With hybrid DFT (HSE06), we obtain for orthorhombic Ag10 Au1 Pt1 [Fmmm, #69] a density of electronic states g(E) within roughly 0.4 eV on either side of the Fermi level of 0.232 states/eV per atom and a ΔE_mix vs. Pmmm Ag5Pt and Pmmm Ag5Au of -3.585 meV/atom. With MACE-MPA-0 (machine-learned potential), we obtain for tetragonal Hf1 Hg2 Zr1 [P4mm, #99] a lowest optical phonon frequency at Γ (imaginary shown as negative) of 78.74 cm⁻¹.